DFT-r2SCAN gives Be on Si's site at the C core of the basal 30° Shockley partial in SiC (space group P63mc) (4H polytype, Burgers vector 1/3⟨1-100⟩, line along ⟨11-20⟩, glide plane (0001), core structure: glide set, with its core atoms paired along the line, one defect per 12.3 Å of line) (remark: not checked against measurements) a 0/-1 charge-state transition energy at the dislocation core, referenced to the bulk valence band edge of 0.65 eV, a -1/-2 charge-state transition energy at the dislocation core, referenced to the bulk valence band edge of 1.60 eV, a 0/-1 charge-state transition energy in the bulk crystal, away from the dislocation, referenced to the bulk valence band edge of 0.14 eV and a -1/-2 charge-state transition energy in the bulk crystal, away from the dislocation, referenced to the bulk valence band edge of 0.81 eV.

DFT-r2SCAN gives Ga vacancy at the As-type core of a perfect 60-degree dislocation in gallium arsenide GaAs (space group F-43m) (Burgers vector 1/2⟨110⟩, line along ⟨110⟩, glide plane (111), core structure: glide set, with a 5/7 ring and a single period, one defect per 16.0 Å of line) (remark: not checked against measurements; includes the potential of a charged line, which depends on the cell) a +1/-1 charge-state transition energy at the dislocation core, referenced to the bulk valence band edge of 0.47 eV.